Calculated properties

With r2SCAN+rVV10, we obtain for Cs3InAs2 (Ibam) a cesium 5p occupation number per atom of 5.9, a Cs 5p-band center vs. VBM (occupied states) of -9.62 eV, an indium 5s occupation number per atom of 1.1, an In 5s-band center vs. VBM (occupied states) of -5.12 eV, an indium 5p occupation number per atom of 1.8 and an arsenic 4s occupation number per atom of 1.7.

With r2SCAN+rVV10 shifted to the HSE06 gap, we obtain for monoclinic ZnAl2Cl8 (C2/m, #12) a refractive index along the b axis at 589 nm of 1.70, a refractive index at 589 nm in a direction 40° from the a axis of 1.73 and a principal index of refraction at λ = 589 nm with vibration direction 38° from c of 1.74.

Calculations on orthorhombic Rb2BiMoO4(PO4) (Ibca, #73) with r²SCAN yield a me*[100] of 1.9 m0 and an effective mass of electrons along the crystallographic b axis of 4.8 m0.

With r²SCAN, we obtain for Sr2PdSnO6 (P21/c) a B/G of 2.21, a speed of sound (longitudinal) of 6.29 km s⁻¹, a transverse wave speed cT of 3.34 km s⁻¹, a Debye-averaged speed of sound of 3.73 km s⁻¹, a characteristic Debye temperature Θ of 476 K and a minimum lattice contribution to the thermal conductivity of 1.3 W/mK.

Calculations on triclinic CdCoP2O7 (P1, #1) with r2SCAN+U yield a mean atoms-in-molecules (AIM) basin volume for Cd of 14.4 Å³, a mean atoms-in-molecules (AIM) basin volume for Co of 9.7 Å³, a mean atoms-in-molecules (AIM) basin volume for P of 2.8 Å³ and a mean atoms-in-molecules (AIM) basin volume for O of 13.9 Å³.

With r²SCAN, we obtain for orthorhombic Y3MgPd2CuAl2 (Amm2, #38) an average net Bader charge per Y atom of 1.62 e, an average net Bader charge per Mg atom of 1.33 e, an average net Bader charge per Pd atom of -2.18 e, an average net Bader charge per Cu atom of -2.39 e and an average net Bader charge per Al atom of 0.28 e.

With r²SCAN, we obtain for orthorhombic Ca2Ni3B6 (Cmmm, #65) an interband imaginary permittivity ε″ at 3 eV of 11 and an interband imaginary permittivity ε″ at 5 eV of 4.4.

Calculations on hexagonal Hf4ZnC2S (P-6m2, #187) with r²SCAN yield a sulfur electric field gradient (Vzz) of 3.62 ×10²¹ V/m², an electric field gradient asymmetry η at the sulfur nucleus of 0.00, a S quadrupolar coupling magnitude of 6.08 MHz and a highest S NQR frequency of 3.04 MHz.

Calculations on BaZnOS (P3m1) with r²SCAN yield a shear modulus μ of 24.3 GPa, a Young's modulus (Y) of 64.5 GPa, a Poisson coefficient of 0.33, a calculated density of 4.86 g/cc, a bulk modulus of 62.8 GPa and a universal elastic anisotropy index of 1.4.

With r²SCAN, we obtain for orthorhombic Y2CuAs (Amm2, #38) a magnetic moment of 0.23 μ_B/atom.

Calculations on orthorhombic La2PdPt (Amm2, #38) with r²SCAN yield a calculated band gap including spin-orbit coupling of 0.00 eV.

With r²SCAN, we obtain for orthorhombic Cu3FeSe4 (Pmn2_1, #31) a compression modulus of 71 GPa.